DFT results

MgHg2Te3 (P-3m1) by mBEEF → mean atomic volume 27.3 Å³/atom
CdAg3 (P63/mmc) by PBEsol → formation enthalpy -0.05 eV per atom
Ta2TiSiC4 (P3m1), +2% biaxial strain in the (10-10) plane by MACE-MPA-0 (machine-learned potential) → strain-induced change in total energy 7.794 meV per atom, ⟨σ∥⟩ (tension positive) 4.769 GPa
Sr2TeI2 (R-3m) by rVV10 → GH 9.91 GPa, E_Hill 25.42 GPa, single-crystal elastic constant C11 37.80 GPa, single-crystal elastic constant C12 11.43 GPa, single-crystal elastic constant C13 13.01 GPa
ordered Si0.5Sn0.5 (Cm), -1.5% biaxial strain in the (001) plane by PBEsol → mean atomic volume 28.5 Å³/atom
ZrMo2Se2Te4 (P3m1) by rVV10 (remark: without LO-TO splitting) → ω_max(Γ) 264 cm-1
Ag5Sn3 (C2/m) by HSE03 → calculated bandgap 0.00 eV
MnBi2O6 (P-31m) by PBEsol (remark: not the ground state) → calculated bandgap 0.00 eV